Calculated properties

At the transition-state theory on r²SCAN+rVV10 level, the reaction Si-O + HF → Si-F + H-O of one molecule with one Si-O bond in Si₂₇C₁₈O₄₅H₅₄ model of organosilicate glass (SiCOH) with a methyl-to-silicon ratio of 2:3 (at one 1.64 Å bond picked for a low transition state, with the attacked Si bonded to 3 O and 1 C, and the leaving O to 2 Si at an angle of 127° to the bond) (remark: not checked against measurements; the glass is a bond-switching model; no tunnelling or back reaction) shows a log10 of the prefactor in s⁻¹ (including the zero-point term, 900 °C) of 12.3.
At the LAK ΔSCF on r²SCAN geometries level, an O atom (neighbours Zn at 2.06 Å (which has 3 O), In at 2.13 Å (5 O), In at 2.15 Å (6 O), In at 2.19 Å (5 O); 3.25 Å from the defect) at interstitial H (charge -1; as H on metal; nearest metals Zn at 1.6 Å, Zn at 1.7 Å, In at 3.3 Å, Zn at 3.4 Å and Zn at 3.4 Å) in low-density amorphous InGaZnO₄ (5.24 g/cm³) (remark: not checked against measurements; a learned potential made the glass; usually not the lowest form at this charge; without the cell's charged background, about 0.2 eV higher per unit of positive charge) shows a core-level O 1s binding-energy shift (relative to its element's mean in the defect-free film) of -0.47 eV.
According to r²SCAN-D4//ωB97X-D3(BJ), the gas-phase dissociative electron attachment e⁻ + RuMe4 → RuMe3⁻ + CH3 (remark: not checked against measurements) has a thermochemical threshold energy at 0 K of 1.80 eV.
At the r²SCAN+rVV10//rev-vdW-DF2 level, the reaction Mo(CH3)F5* + H* → MoF5* + CH4* on Mo(321) (remark: this method puts whole depositions too far uphill) shows a reaction energy (each species adsorbed separately) of -0.65 eV.
At the rev-vdW-DF2//r²SCAN+rVV10 level, the reaction La* + F* + C2H6(g) → La(C2H5)* + HF(g) at a top La atom (originally bonded to 9 F) on LaF₃(0001) surface (1.33 nm² cell) (remark: not checked against measurements) shows a reaction energy of the ligand's uptake of 2.94 eV.
According to r²SCAN+rVV10, a loss peak (mostly the Si-H stretch of SiH bonded to three Si) in the infrared difference spectrum (after less before, reacting groups only, field normal to the surface, 20 cm-1 line width) of the step BH3(g) + H* → BH2* + H2(g) (at a surface Si atom) on Si(001)-(2×1) surface covered with adsorbed hydrogen (2.4 nm² cell) (remark: not checked against measurements; this method's intensities are noisy on Si and Ge, and weak ones by twofold or more; the product may have lower forms) has an infrared intensity lost (per cell, as that of one line of the same height) of 34 km/mol.
According to r²SCAN ΔSCF, interstitial Ag in monoclinic HfO2 (space group P21/c) (charge +1, atom: O with 3 Hf at 2.12 to 2.19 Å and 1 Ag at 2.13 Å, 2.1 Å from the defect) (remark: such values missed their lab check) has a core-level O 1s binding-energy shift (relative to the same site in the perfect crystal) of 0.35 eV, a core-level O 1s binding-energy shift (relative to the mean over O's sites in the perfect crystal) of 0.10 eV, an initial-state part of the O 1s shift (relative to the same site in the perfect crystal) of 0.63 eV and a final-state (screening) part of the O 1s shift (relative to the same site in the perfect crystal) of -0.28 eV.
At the r²SCAN+rVV10 level, monolayer PtS2 on a polar monolayer of α-In2Se3 (2×2 on √3×√3 cells, rotated by 30°, the polar layer strained to fit, the polar layer's dipole away from PtS2, which lies on its sixfold side) (remark: not checked against measurements) shows a valence band edge of PtS2 relative to the vacuum below the polar layer of -5.154 eV.
At the PBEsol at r²SCAN's lattice level, a nearest-neighbor Hf_{Ga}–Hᵢ pair in monoclinic gallium(III) oxide (charge 0, at a 6-fold site of Ga, Cs symmetry, local vibrational mode: the 3rd highest of 3) shows a harmonic wavenumber (80-site cell, one k-point) of 1099 cm-1.
At the transition-state theory on optB88-vdW//r²SCAN+rVV10 level, (cyclopentadienyl)tris(dimethylamido)hafnium adsorbed on a full inhibitor layer of trimethoxy(propyl)silane (bound by Si(nPr)(OMe)3 + H* → SiC5H13O2* + CH4O; 2.8 per nm²), less one molecule per cell, on amorphous SiO₂ surface with an OH density of 4.1 nm⁻² (1.45 nm² cell, gas at 10 Pa) (remark: not checked against measurements; one patch of a glass that a learned potential made; the adsorbed precursor has a lower state, perhaps behind a barrier; the slab has a lower form; with estimated vibrations) shows a log10 of the equilibrium fractional coverage by the intact molecule, ignoring reactions (250 °C) of -3.8.
At the DFT (LDA) level, an antiparallel SnSe₂ homobilayer with the stacking sequence AbC AcB (under a vertical pressure of 2 GPa, sites lettered from the bottom, anions in capitals) (remark: not checked against measurements) shows a calculated band gap of 0.5 eV.
At the r²SCAN+rVV10 level, wurtzite-type GaN with Sc substituting 41.7% of the cations in c-axis-oriented columns (stress-free, Ga28Sc20N48 cell, single domain) (remark: this method missed its lab check) shows a piezoelectric constant d33 of 16.6 pm/V, a piezoelectric constant d31 of -6.3 pm/V, a piezoelectric constant d15 of -3.1 pm/V and a piezoelectric constant d33,f of a clamped film (along c) of 9.17 pm/V.